[r2SCAN] Ga6Al in P4/nbm: unscreened Drude ħω_p = 6.58 eV, lowest bare plasma energy over all polarisations = 6.48 eV, ħω of the lowest plasmon = 13.79 eV, negative of the ratio of the real to the imaginary part of the permittivity at 633 nm = 1.3, solar absorptance of an opaque sample = 16 %, luminous transmittance of a 10 nm thick film = 8 %
[r2SCAN] TaCoZn in Cmcm: unscreened Drude ħω_p = 4.04 eV, lowest bare plasma energy over all polarisations = 3.84 eV, ħω of the lowest plasmon = 16.85 eV, solar absorptance of an opaque sample = 43 %, luminous transmittance of a 10 nm thick film = 17 %, width of the hyperbolic region = 0.00 eV
[r2SCAN] Sc6Ga2Al in P-62m: unscreened Drude ħω_p = 2.96 eV, lowest bare plasma energy over all polarisations = 1.40 eV, ħω of the lowest plasmon = 14.07 eV, negative of the ratio of the real to the imaginary part of the permittivity at 633 nm = 0.14, solar absorptance of an opaque sample = 46 %, luminous transmittance of a 10 nm thick film = 31 %
[r2SCAN] YPtB4 in I4/mmm: unscreened Drude ħω_p = 2.73 eV, lowest bare plasma energy over all polarisations = 2.55 eV, ħω of the lowest plasmon = 19.35 eV, solar absorptance of an opaque sample = 51 %, luminous transmittance of a 10 nm thick film = 31 %, width of the hyperbolic region = 0.00 eV
[r2SCAN] Sc2CoAl3 in P63/mmc: unscreened Drude ħω_p = 1.87 eV, lowest bare plasma energy over all polarisations = 1.62 eV, ħω of the lowest plasmon = 16.20 eV, negative of the ratio of the real to the imaginary part of the permittivity at 633 nm = 0.02, solar absorptance of an opaque sample = 43 %, luminous transmittance of a 10 nm thick film = 21 %
[r2SCAN+rVV10] MoHS in P21/m: unscreened Drude ħω_p = 3.05 eV, lowest bare plasma energy over all polarisations = 0.93 eV, ħω of the lowest plasmon = 21.84 eV, threshold photon energy ħω_ib for interband absorption = 0.48 eV, solar absorptance of an opaque sample = 65 %, luminous transmittance of a 10 nm thick film = 51 %
[r2SCAN] ScPdAuGa in F-43m: unscreened Drude ħω_p = 5.70 eV, ħω of the lowest plasmon = 12.90 eV, negative of the ratio of the real to the imaginary part of the permittivity at 633 nm = 1.0, solar absorptance of an opaque sample = 36 %, luminous transmittance of a 10 nm thick film = 48 %, average imaginary part of the interband relative permittivity (800–2500 nm) = 37
[r2SCAN] HfZrNi2Cu2In2 in P-4m2: unscreened Drude ħω_p = 3.63 eV, ħω of the lowest plasmon = 14.12 eV, solar absorptance of an opaque sample = 49 %, luminous transmittance of a 10 nm thick film = 35 %, width of the hyperbolic region = 0.00 eV, average imaginary part of the interband relative permittivity (800–2500 nm) = 30
[r2SCAN] Zr2PdCu2 in P4/mbm: unscreened Drude ħω_p = 3.65 eV, lowest bare plasma energy over all polarisations = 3.00 eV, ħω of the lowest plasmon = 14.59 eV, negative of the ratio of the real to the imaginary part of the permittivity at 633 nm = 0.07, solar absorptance of an opaque sample = 45 %, luminous transmittance of a 10 nm thick film = 33 %
[r2SCAN] La6Mg23Te in Fm-3m: unscreened Drude ħω_p = 1.84 eV, ħω of the lowest plasmon = 10.84 eV, negative of the ratio of the real to the imaginary part of the permittivity at 633 nm = 0.64, solar absorptance of an opaque sample = 34 %, luminous transmittance of a 10 nm thick film = 26 %, average imaginary part of the interband relative permittivity (800–2500 nm) = 53
[r2SCAN] CaAgO2 in Cmmm: unscreened Drude ħω_p = 2.63 eV, lowest bare plasma energy over all polarisations = 1.86 eV, ħω of the lowest plasmon = 3.12 eV, above-plasmon transparency window width = 0.00 eV, negative of the ratio of the real to the imaginary part of the permittivity at 633 nm = 0.72, solar absorptance of an opaque sample = 53 %
[r2SCAN] Ta2Nb3Ru3 in R3m: unscreened Drude ħω_p = 4.13 eV, lowest bare plasma energy over all polarisations = 3.62 eV, ħω of the lowest plasmon = 11.04 eV, solar absorptance of an opaque sample = 37 %, luminous transmittance of a 10 nm thick film = 10 %, width of the hyperbolic region = 0.00 eV
[r2SCAN] TiNb5C5 in C2/m: unscreened Drude ħω_p = 3.62 eV, lowest bare plasma energy over all polarisations = 3.13 eV, ħω of the lowest plasmon = 22.81 eV, solar absorptance of an opaque sample = 45 %, luminous transmittance of a 10 nm thick film = 22 %, width of the hyperbolic region = 0.00 eV
[r2SCAN] Cu6Ag in I4/mmm: unscreened Drude ħω_p = 8.75 eV, lowest bare plasma energy over all polarisations = 8.49 eV, negative of the ratio of the real to the imaginary part of the permittivity at 633 nm = 1.4, solar absorptance of an opaque sample = 19 %, luminous transmittance of a 10 nm thick film = 41 %, width of the hyperbolic region = 0.00 eV
[r2SCAN] YRh6Ge4 in P-6m2: unscreened Drude ħω_p = 3.14 eV, lowest bare plasma energy over all polarisations = 2.96 eV, ħω of the lowest plasmon = 19.00 eV, solar absorptance of an opaque sample = 45 %, luminous transmittance of a 10 nm thick film = 23 %, width of the hyperbolic region = 0.00 eV
[r2SCAN] Sr2Pd3AuSn4 in P-4m2: unscreened Drude ħω_p = 4.88 eV, lowest bare plasma energy over all polarisations = 3.30 eV, ħω of the lowest plasmon = 11.53 eV, negative of the ratio of the real to the imaginary part of the permittivity at 633 nm = 0.98, solar absorptance of an opaque sample = 33 %, luminous transmittance of a 10 nm thick film = 42 %
[r2SCAN] YScAu6 in Pmm2: unscreened Drude ħω_p = 4.72 eV, lowest bare plasma energy over all polarisations = 4.20 eV, ħω of the lowest plasmon = 11.38 eV, negative of the ratio of the real to the imaginary part of the permittivity at 633 nm = 0.39, solar absorptance of an opaque sample = 38 %, luminous transmittance of a 10 nm thick film = 35 %
[r2SCAN] CaPd3PtB in P6/mmm: unscreened Drude ħω_p = 3.99 eV, lowest bare plasma energy over all polarisations = 3.54 eV, negative of the ratio of the real to the imaginary part of the permittivity at 633 nm = 0.09, solar absorptance of an opaque sample = 42 %, luminous transmittance of a 10 nm thick film = 25 %, width of the hyperbolic region = 0.00 eV
[r2SCAN] YPdGa2 in Cmcm: unscreened Drude ħω_p = 4.40 eV, lowest bare plasma energy over all polarisations = 4.29 eV, ħω of the lowest plasmon = 13.89 eV, negative of the ratio of the real to the imaginary part of the permittivity at 633 nm = 0.08, solar absorptance of an opaque sample = 44 %, luminous transmittance of a 10 nm thick film = 27 %
[r2SCAN] LaNi4Cu8 in I4/mmm: unscreened Drude ħω_p = 3.59 eV, lowest bare plasma energy over all polarisations = 3.50 eV, ħω of the lowest plasmon = 9.15 eV, negative of the ratio of the real to the imaginary part of the permittivity at 633 nm = 0.18, solar absorptance of an opaque sample = 37 %, luminous transmittance of a 10 nm thick film = 24 %
[r2SCAN] MgPtAl4 in Cmcm: unscreened Drude ħω_p = 5.94 eV, lowest bare plasma energy over all polarisations = 4.43 eV, ħω of the lowest plasmon = 16.29 eV, negative of the ratio of the real to the imaginary part of the permittivity at 633 nm = 0.34, solar absorptance of an opaque sample = 29 %, luminous transmittance of a 10 nm thick film = 15 %
[r2SCAN] ScRuZn4 in F-43m: unscreened Drude ħω_p = 2.60 eV, ħω of the lowest plasmon = 14.92 eV, solar absorptance of an opaque sample = 50 %, luminous transmittance of a 10 nm thick film = 11 %, average imaginary part of the interband relative permittivity (800–2500 nm) = 12
[r2SCAN] LaNi4Zn in F-43m: unscreened Drude ħω_p = 2.96 eV, ħω of the lowest plasmon = 12.62 eV, negative of the ratio of the real to the imaginary part of the permittivity at 633 nm = 0.33, solar absorptance of an opaque sample = 40 %, luminous transmittance of a 10 nm thick film = 25 %, average imaginary part of the interband relative permittivity (800–2500 nm) = 45
[r2SCAN] Ti2InGa in P4/mmm: unscreened Drude ħω_p = 4.54 eV, lowest bare plasma energy over all polarisations = 3.90 eV, ħω of the lowest plasmon = 14.52 eV, solar absorptance of an opaque sample = 48 %, luminous transmittance of a 10 nm thick film = 27 %, width of the hyperbolic region = 0.00 eV